Computed values

compound  system  functional  remark  result
amorphous La2O3  reaction La-O + CH3OH → La-OCH3 + H-O of one molecule with one La-O bond, at one 2.48 Å bond picked as typical, with the attacked La bonded to 7 O, and the leaving O to 4 La at angles of 93°, 98° and 103° to the bond, in the product  r2SCAN+rVV10  a learned potential made the glass; other bonds change too; the molecule falls apart with no barrier; the attacked bond doesn't fully break  net Bader charge of the lanthanum atom under attack 2.06 e; Bader charge q(O) of the leaving atom -1.36 e; partial charge (Bader) on the molecule's O -1.25 e; q_Bader(transferred H) 0.58 e
LaAlO3 glass  reaction La-O + HBr → La-Br + H-O of one molecule with one La-O bond, at one 2.32 Å bond picked for a low product, with the attacked La bonded to 6 O, and the leaving O to 4 La at angles of 108°, 112° and 126° to the bond, before the molecule comes  r2SCAN+rVV10  a learned potential made the glass  net Bader charge of the lanthanum atom under attack 2.14 e; Bader charge q(O) of the leaving atom -1.37 e